When SnSO4(010) surface (P-1) (terminated by O over O and Sn, from the bulk band edges) is calculated with HSE06 hybrid DFT, the electron affinity χ is 1.87 eV.

We ran r²SCAN+rVV10 on the (001) surface of V2O5 (C2/m) (ending in O over V) and found that its outward shift δz of outer O atoms with respect to mid-slab is 0.01 Å.

We ran r²SCAN+rVV10 on the (21-30) surface of wurtzite HgSe (P63mc) (ending in HgSe over HgSe) and found that its γ_surf is 0.27 J/m2.

When a pair made of Cl replacing O and Na replacing Cu in cuprite (Cu2O) is calculated with r2SCAN meta-GGA (remark: Cl_O–Na_Cu(-1) has rearranged away from the named sites; the host may rearrange around Cl_O(-1)), the binding energy (positive means attraction) for Cl_O^1- + Na_Cu^0 ⇌ (Cl_O-Na_Cu)^1- is 0.46 eV.

We ran r²SCAN+rVV10 with HSE06 band edges on F replacing Te in Ga2CuAsTe2 (I-4m2) and found that its E(1+/1−) - E_VBM is 0.49 eV and its E_CBM - E(1+/1−) is 0.45 eV.

We ran HSE06 hybrid DFT on interstitial O in grossite (Al4CaO7) (remark: further charges may be stable) and found that its E(0/1−) - E_VBM is 2.68 eV, its E_CBM - E(0/1−) is 3.14 eV, its E(1−/2−) - E_VBM is 2.83 eV and its E_CBM - E(1−/2−) is 3.00 eV.

We ran r2SCAN meta-GGA on Fe2LaGe2(101) surface (I4/mmm) (terminated by a half-occupied layer of La over Fe) and found that its outward shift δz of outer La atoms with respect to mid-slab is -0.20 Å.

When the (101) surface of BaAu2Al (Pnma) (ending in Au over Ba and Au) is calculated with r2SCAN meta-GGA, the γ_surf is 0.78 J/m2.